{"compound": "(1 0 0) Zn5Cu4Ba2 surface", "space_group": "C2/m, No. 12", "system": "d_slab = 10.2 Å", "method": "SevenNet-l3i5 (machine-learned potential)", "surface energy σ [J/m2]": 0.77}
{"compound": "(1 0 0) NaBGeO4 surface", "space_group": "I-4, No. 82", "system": "d_slab = 9.6 Å", "method": "DFT-HSE06", "calculated smallest valence-to-conduction band gap at the same k-point [eV]": 3.796}